Calculated properties

With HSE06, we obtain for Ca3Cu3AsPSb [P-62c, No. 190] (remark: doubtful: it includes the strain energy of another functional's geometry) an energy of mixing ΔE_mix (reference states: Ca3Cu3As2Sb and Ca3Cu3P2Sb, both in space group P-62m) of 1.460 meV/atom.